At the PET-OMat-S (machine-learned potential) level, tetragonal Ru<sub>2</sub>NiSi<sub>6</sub> (space group I4/mmm) shows a mean atomic volume of 14.6 Å^3/atom.